Calculated properties

Within HSE06, the Zr–F complex (Zr_Y–F_O) in bixbyite Y₂O₃ (charge -1, spin 1/2, on the Y site with 6 O at a mean 2.28 Å, about C1 symmetry, nucleus: Y with 6 O at 2.24 to 2.38 Å, 3.71 Å from the atom with the most spin) (remark: hardly checked against measurements for such a metal; the orbital term is left out, and may be large; the isotropic part lacks core polarization) is found to have an isotropic ⁸⁹Y hyperfine coupling a of -21.5 MHz and an axial ⁸⁹Y hyperfine coupling b (A∥ = a + 2b) of -2.92 MHz.
Within PBEsol on HSE06 geometries, the Y–Ge complex (Y_Al–Ge_Al) in α-Al₂O₃ [R3̄c, No. 167] (charge 0, spin 1/2, about C3 symmetry, nucleus: Y with 6 O at 2.07 to 2.27 Å, part of the defect, 2.98 Å from the atom with the most spin) (remark: this charge is never the stable one; the isotropic part lacks core polarization) is found to have an isotropic ⁸⁹Y hyperfine coupling a of 1.66 MHz and an axial ⁸⁹Y hyperfine coupling b (A∥ = a + 2b) of -0.12 MHz.
Within DD-PBE0 on HSE06 geometries, the Zr–Y complex (Zr_Hf–Y_Hf) in monoclinic HfO₂ [P2₁/c, No. 14] (charge +1, spin 1, about C1 symmetry, nucleus: Y with 7 O at 2.16 to 2.37 Å, part of the defect, 2.37 Å from the atom with the most spin) (remark: the isotropic part lacks core polarization) is found to have an isotropic ⁸⁹Y hyperfine coupling a of 2.20 MHz and an axial ⁸⁹Y hyperfine coupling b (A∥ = a + 2b) of 0.21 MHz.
Within PBEsol on HSE06 geometries, Y on Sn's site in rutile SnO2 [P42/mnm] (charge +1, spin 1, about C2v symmetry, nucleus: Y with 6 O at 2.12 to 2.40 Å, part of the defect, 2.4 Å from the atom with the most spin) (remark: not a gapped ground state in this method; the isotropic part lacks core polarization) is found to have an isotropic ⁸⁹Y hyperfine coupling a of 2.92 MHz and an axial ⁸⁹Y hyperfine coupling b (A∥ = a + 2b) of -0.01 MHz.
Within HSE06, N on O's site next to Y on Ge's site in α-quartz GeO2 [P3121] (charge 0, spin 1, about C1 symmetry, nucleus: Y with 5 O at 2.04 to 2.84 Å and 1 N at 2.56 Å, part of the defect, 2.56 Å from the atom with the most spin) (remark: the isotropic part lacks core polarization) is found to have an isotropic ⁸⁹Y hyperfine coupling a of 0.85 MHz and an axial ⁸⁹Y hyperfine coupling b (A∥ = a + 2b) of -0.24 MHz.
The Y–W complex (Y_Hf–W_Hf) in ordered Hf₀.₅Zr₀.₅O₂ [Pc, No. 7] (polar orthorhombic phase, Hf and Zr in alternate (001) planes, charge 0, spin 1/2, about C1 symmetry, nucleus: Y with 7 O at 2.15 to 2.36 Å, part of the defect, 3.8 Å from the atom with the most spin) was studied in r2SCAN on HSE06 geometries (remark: hardly checked against measurements for such a metal; the isotropic part lacks core polarization), where its isotropic ⁸⁹Y hyperfine coupling a equals -0.03 MHz and its axial ⁸⁹Y hyperfine coupling b (A∥ = a + 2b) equals -0.08 MHz.